Q: What does the study of adsorption in BEEF-vdW (on RPBE's structures) give for the (111) surface of Ag7Au8As [I4/mmm] (slab: large)?
A: The spread of the adsorption energy of COOH over BEEF-vdW's ensemble is 0.20 eV.

Q: What does the study of adsorption in BEEF-vdW (on RPBE's structures) give for the (001) facet of cobalt aluminum phosphide (Co$_{2}$AlP) [P4/mmm, No. 123] (slab: large)?
A: The spread of the adsorption energy of COOH over BEEF-vdW's ensemble is 0.18 eV, the spread of the adsorption energy of HCOO over BEEF-vdW's ensemble is 0.20 eV and the spread of the adsorption energy of COOH less that of HCOO over BEEF-vdW's ensemble is 0.10 eV.

Q: What does the study of adsorption in BEEF-vdW (on RPBE's structures) give for the (100) facet of gold arsenide (AuAs$_{2}$) [Pbcn, No. 60] (slab: large)?
A: The spread of the adsorption energy of COOH over BEEF-vdW's ensemble is 0.22 eV, the spread of the adsorption energy of HCOO over BEEF-vdW's ensemble is 0.28 eV and the spread of the adsorption energy of COOH less that of HCOO over BEEF-vdW's ensemble is 0.09 eV.